According to PBE0-D3(BJ), the gas-phase reaction Mo(Me-amd)3 + NH3 → Mo(NH2)(Me-amd)2 + HMe-amd (Me-amd: N,N'-dimethylacetamidinato) (remark: not checked against measurements; the saddle lies below the separated products; the reactants first form a complex; the barrier from the reactants' complex may be much higher) has an activation enthalpy at 298 K (one step, from separated reactants) of -24.2 kJ/mol and an activation entropy at 298 K and 1 bar (one step, from separated reactants) of -178 J/(mol K).
According to HSE06 on r²SCAN geometries, an In atom (neighbours O at 2.09, 2.10, 2.13 and 2.22 Å; H at 2.23 Å; nearest metal Ga at 2.76 Å; 1.84 Å from the defect) at an O vacancy holding one H (charge 0; as H on metal; the missing O was bonded to 1 In, 2 Ga and 1 Zn; nearest metals Ga at 1.7 Å, In at 1.8 Å, Ga at 2.1 Å, Zn at 2.6 Å and Zn at 3.6 Å) in amorphous InGaZnO_x (In/Ga/Zn molar ratio 1/2/1) (remark: a learned potential made the glass; this form is never the stable one in HSE06) has a net s spin on the atom (in its PAW sphere) of 0.054 electrons, a net p spin on the atom (in its PAW sphere) of 0.057 electrons and a net d spin on the atom (in its PAW sphere) of 0.015 electrons.
According to HSE06-D3(BJ)//r²SCAN+rVV10 with a ωB97M-V cluster correction, the reaction SiH4(g) → SiH3* + H* (dissociative adsorption) at two bonded surface atoms (bare Si and bare Si) on otherwise H-terminated Si(110) (1.25 nm² cell) (remark: not checked against measurements) has an adsorption energy before reaction (negative if bound) of -0.40 eV and a reaction energy (from the separated reactants to the product) of -2.35 eV.
According to optB88-vdW//r²SCAN+rVV10, the reaction Hf(MeCp)2Me(OMe) → C14H19HfO* + H* (by C-H scission; Hf(MeCp)2Me(OMe) = methoxo(methyl)bis(methylcyclopentadienyl)hafnium) at a full inhibitor layer of (dimethylamino)trimethylsilane (bound by SiMe3(NMe2) → SiC5H14N* + ½ H2; 1.9 per nm²), less one molecule per cell, on bare Ru(0001) slab (1.57 nm² cell) (remark: not checked against measurements; other bonds change too; the inhibitors move aside, over an unknown barrier) has a reaction energy (from the separated reactants to the adsorbed products) of -2.30 eV.
According to r²SCAN+rVV10, isolated zirconium adatom on an unsupported 2H-WS2 monolayer (remark: the same atoms are lower as another defect; not checked against measurements) has a binding energy of the free neutral atom to the sheet (positive if bound) of 2.24 eV.
At the r2SCAN level, an O atom (bonded to 2 In and 1 Zn; 3.34 Å from the defect) at an O vacancy holding one H (charge +1; as H on metal; the missing O was bonded to 4 In; nearest metals In at 2.0 Å, In at 2.3 Å, In at 2.5 Å, In at 2.7 Å and In at 3.6 Å) in amorphous In-Ga-Zn oxide (In:Ga:Zn = 2:1:1) (remark: such values missed their lab check; a learned potential made the glass; the sign means little, as η is near 1) shows a quadrupole coupling C_Q of ¹⁷O of -3.37 MHz and a field-gradient asymmetry η of 0.94.
At the HSE06 level, an O vacancy with added N near the interface of orthorhombic Hf0.5Zr0.5O2(100) on amorphous SiO2 (0.7 Å into the orthorhombic Hf0.5Zr0.5O2 from interface 1) (remark: one site in one model; this method missed its lab check) shows an isotropic N-14 hyperfine coupling of the atom with the most spin (charge state +2) of 30.6 MHz.
According to r2SCAN, the coincidence interface of Rh(111) with β-Si3N4(0001) (matched at 25:3 surface cells, rotated by 30°, Si3N4 strained by 2% and 2%) (remark: this method missed its lab check; an idealized interface) has a work of adhesion of 2.50 J/m².
At the HSE06 on r²SCAN+rVV10 geometries level, rock salt AlN with Mg on 16.7% of the cation sites and Si on 16.7% of the cation sites (stress-free, one quasi-random Al32Mg8Si8N48 cell) (remark: the same calculation in r2SCAN+rVV10 missed its lab check) shows an energy relative to the wurtzite phase of 313.5 meV per formula unit.
At the r²SCAN+rVV10 level, the etch step *AlCl + *O + HF(g) + H2O(g) → *AlCl-F + *O-H + H2O(g) (HF splitting its H-F bond over AlCl and O, with H2O as the proton's relay) on chlorinated α-Al2O3(0001) (terminal Cl: 5.1 nm⁻², bridging OH: 5.1 nm⁻²) (1.37 nm² cell) shows a change in the cell's outward dipole (after the step, with any gaseous product gone, from the surface before the step) of -0.07 e Å.
At the B2GP-PLYP-D3(BJ)//ωB97X-D3(BJ) level, gaseous LaF (name: lanthanum monofluoride) (remark: this method's mean absolute error is over its lab check's limit) shows an adiabatic ionization energy of 5.61 eV.
At the scalar-relativistic CCSD(T) level, a pair of neutral S and Rb atoms in vacuum (lowest electronic state found, relative to the separate atoms) (remark: not checked against measurements) shows an interaction energy (0.2 Å apart) of 10961.9 eV, an interaction energy (0.25 Å apart) of 6726.5 eV, an interaction energy (0.3 Å apart) of 4380.1 eV, an interaction energy (0.35 Å apart) of 3016.3 eV, an interaction energy (0.4 Å apart) of 2178.1 eV and an interaction energy (0.45 Å apart) of 1609.8 eV.
At the r²SCAN ΔSCF level, a fluorine–hydrogen defect pair (F_i–H_i) in alpha-quartz SiO2 (P3_221, #154) (charge 0, atom: F with 1 Si at 1.62 Å, part of the defect) (remark: such values missed their lab check, which had only other elements) shows a core-level F 1s binding-energy shift (relative to F on O's site at charge +1) of -4.74 eV, an initial-state part of the F 1s shift (relative to F on O's site at charge +1) of -4.84 eV and a final-state (screening) part of the F 1s shift (relative to F on O's site at charge +1) of 0.10 eV.
According to PBE0-D3(BJ)//ωB97X-D3(BJ), the gas-phase ion-pair formation e⁻ + Cu(OiPr) → Cu⁻ + OiPr⁺ (rearranged) + e⁻ (remark: not checked against measurements) has a thermochemical threshold energy at 0 K of 6.97 eV.
At the r²SCAN-D4//ωB97X-D3(BJ) level, the gas-phase ion-pair formation e⁻ + Hf(NMe2)(OH) → Hf(NMe2)⁺ + OH⁻ + e⁻ (remark: not checked against measurements) shows a thermochemical threshold energy at 0 K of 9.68 eV.
At the harmonic transition-state theory on optB88-vdW//rev-vdW-DF2 level, the CH3* + O* → CH2* + OH* step on the (110) surface of Mo (remark: the same calculation in rev-vdW-DF2 missed its lab check on barriers) shows a log10 of the forward rate constant in s⁻¹ (200 °C, per site at unit coverages) of -1.3, a log10 of the forward rate constant in s⁻¹ (300 °C, per site at unit coverages) of 1.2, a log10 of the forward rate constant in s⁻¹ (400 °C, per site at unit coverages) of 3.0 and a log10 of the backward rate constant in s⁻¹ (300 °C, per site at unit coverages) of 8.2.
According to LAK on r²SCAN geometries, a Ga atom (bonded to 4 O; 3.50 Å from the defect) at interstitial H (charge -1; as H on metal; nearest metals Zn at 1.6 Å, Zn at 1.9 Å, Zn at 2.6 Å, Ga at 2.8 Å and Zn at 3.2 Å) in amorphous In-Ga-Zn oxide (In:Ga:Zn = 1:1:2) (remark: such values missed their lab check; a learned potential made the glass; usually not the lowest form at this charge) has a quadrupole coupling C_Q of ⁷¹Ga of -32.6 MHz.
According to CCSD(T)//ωB97X-D3(BJ), the TaHCl2 + Cl channel of gas-phase TaHCl3 dissociation (remark: not checked against measurements) has a bond dissociation energy at 0 K of 4.53 eV.
According to PBE0-D3(BJ)//ωB97X-D3(BJ), the gas-phase dissociative ionization e⁻ + RhCl(OH) → RhCl + OH⁺ + 2 e⁻ (remark: not checked against measurements) has a thermochemical threshold energy at 0 K of 15.94 eV.
At the harmonic transition-state theory on optB88-vdW//rev-vdW-DF2 level, the reaction AlH3Br* → AlH2Br* + H* on Al-terminated Al3Ti(110) (remark: the same calculation in rev-vdW-DF2 missed its lab check on barriers) shows a log10 of the forward rate constant in s⁻¹ (200 °C) of 12.5, a log10 of the forward rate constant in s⁻¹ (300 °C) of 12.7, a log10 of the forward rate constant in s⁻¹ (400 °C) of 12.8 and a log10 of the backward rate constant in s⁻¹ (300 °C, per site at unit coverages) of 12.0.
According to transition-state theory on ωB97M-V//r²SCAN+rVV10, the reaction O-H* + Hf(OtBu)4 → O-Hf(OtBu)3* + tBuOH (Hf(OtBu)4 = tetrakis(tert-butoxo)hafnium) at a full inhibitor layer of (dimethylamino)trimethylsilane (bound by SiMe3(NMe2) + H* → SiC3H9* + C2H7N; 2.5 per nm²) on amorphous HfO2 surface with an OH density of 6.7 nm⁻² (1.19 nm² cell, gas at 10 Pa) (remark: not checked against measurements; a surface atom is drawn up, over an unknown barrier; crowded by its periodic images; from a constrained structure, not a true saddle; one patch of a glass that a learned potential made; the top may be a constrained point on the way into the layer; with estimated vibrations) has a Arrhenius activation energy of the reaction from the adsorbed state (250 °C) of 1.30 eV and a log10 of the rate constant of the reaction from the adsorbed state in s⁻¹ (250 °C) of -3.7.
According to HSE06 on r²SCAN geometries, an O atom (bonded to 1 In, 1 Ga and 1 Zn at 1.79 to 2.14 Å) in amorphous InGaZnO4 of low density (5.53 g/cm³) (defect-free, quenched sample 8) (remark: such values missed their lab check; a learned potential made the glass) has a quadrupole coupling C_Q of ¹⁷O of 5.62 MHz.
At the r²SCAN+rVV10 with PBEsol's Born charges and ε∞ level, a periodic (110) heterostructure of rutile-structured TiO2 and ZrO2 (2 and 2 cation planes in turn, stress-free, space group P-1, the ideal rutile cell's axes a ≤ b, single domain at 0 K and fixed strain) (remark: this method missed its lab check; undoped rutile TiO2 comes out much too soft) shows a lowest principal static permittivity of 25.1, a middle principal static permittivity of 50.9 and a highest principal static permittivity of 77.1.
At the harmonic transition-state theory on rev-vdW-DF2 level, the reaction cyclo[C(CH2CH3)CH2CH2CH2CH2]* → cyclo[C(CH2CH3)CH2CH2CH2CH]* + H* on Ni/Si-terminated NiSi(010) (axes b < a < c) (remark: this method missed its lab check on barriers) shows a log10 of the forward rate constant in s⁻¹ (200 °C) of 2.6, a log10 of the forward rate constant in s⁻¹ (300 °C) of 4.4, a log10 of the forward rate constant in s⁻¹ (400 °C) of 5.7 and a log10 of the backward rate constant in s⁻¹ (300 °C, per site at unit coverages) of -1.2.